We ran HSE06 on orthorhombic F3 Li1 Sr1 (space group No. 62) and found that its calculated least direct gap is 10.08 eV.
We ran r2SCAN+U+V on LiFeScS3 (space group P6322) (element: Fe) and found that its mean U by linear response in r2SCAN is 5.51 eV and its mean V to the ligands by linear response in r2SCAN is 0.16 eV.
As measured, BeSO4 (I-4) has a density of 2.5 g/cm³ (tetragonal, 298 K). When alpha-anhydrous beryllium sulfate is calculated with r²SCAN, the density is 2.50 g/cm³, the energy above competing phases is -185 meV/atom and the cohesive energy is 5.00 eV/atom.
When tetragonal Ge1 La1 Li1 O4 (space group No. 82) is calculated with PBE, the formation energy is -2.43 eV per atom.
We ran r2SCAN+rVV10 on tetragonal Ga1 Gd2 Rb1 S5 (space group No. 140) and found that its magnetic moment is 0.00 μB per atom.
We ran r²SCAN on tetragonal Ge1 Mg1 Zr1 (space group No. 129) and found that its bulk modulus is 95 GPa.
When orthorhombic sodium orthophosphate (space group No. 31) is calculated with r²SCAN, the magnetic moment is 0.00 μB per atom.
When tetragonal Bi2 Br1 La1 O4 (space group No. 123) is calculated with r²SCAN, the volume is 18.6 Å³ per atom.
We ran r²SCAN on CsCl-type VRu and found that its largest atomic moment is 0.93 μB, its magnetisation is 0.35 T and its size of the spin polarisation at Fermi level is 70 %.
We ran r2SCAN+D4 on C2HO2NS2 (space group P21/c) and found that its formation energy is -0.47 eV per atom.
We ran r²SCAN on Os2NbAl (space group Fm-3m) and found that its magnetic moment is 0.00 μB per atom.
We ran r²SCAN on hexagonal Na1 P1 Sr1 (space group No. 194) and found that its formation energy is -0.90 eV per atom.